We ran VASP (PBEsol with hybrid band edges) on ZnTe:As ([As] = 10^19.95 cm⁻³, growth temperature 1000 °C, anion share 0.15) and found that its log10 of the holes per cm³ is 19.80, its acceptor level is 0.0495 eV, its log10 of the compensating charge per cm³ is 19.4 and its supersaturation is 0.142 eV. When BAs, doped with 10^18.78 cm⁻³ Be, grown at 900 °C with anion share 0.2 is calculated with HSE (25% exact exchange, 33% in cubic BN) defect energies in mass action, the log10 of the holes per cm³ is 18.78 and the supersaturation is -0.130 eV. When CdTe:As ([As] = 10^16.75 cm⁻³, growth temperature 800 °C, anion share 0.2) is calculated with our DFT code (r2SCAN), the log10 of the holes per cm³ is 17.04, the acceptor level is 0.0518 eV, the log10 of the solubility per cm³ is 19.79 and the supersaturation is -1.12 eV. We ran our DFT code (r2SCAN) on niobium-doped MoS2 containing 30 mol% WS2, with a dopant concentration of 10^20.7 cm⁻³, after growth in 10^−4 bar of hydrogen at 1100 °C and anion share 0.75 followed by annealing at 675 °C (remark: hydrogen from H2 or its compound with the anion, whichever gives it the lower chemical potential) and found that its log10 of the holes per cm³ is 20.70, its log10 of the solubility per cm³ is 20.84 and its supersaturation is -0.113 eV.